Calculated properties

Calculations on Ba2IrSbN (space group #123) with r2SCAN+rVV10 yield an absolute value of eQV_zz/h at the antimony nucleus of 594 MHz, a frequency of the uppermost Sb NQR line of 178 MHz, an EFG Vzz (N) of -6.21 ×10²¹ V/m², a N quadrupolar asymmetry parameter ηQ of 0.00, an absolute value of eQV_zz/h at the nitrogen nucleus of 3.07 MHz and a frequency of the uppermost N NQR line of 2.30 MHz.

With r2SCAN, we obtain for intermetallic Hf2Ir2Al (space group #71) an absolute value of eQV_zz/h at the aluminum nucleus of 19.1 MHz and a frequency of the uppermost Al NQR line of 5.35 MHz.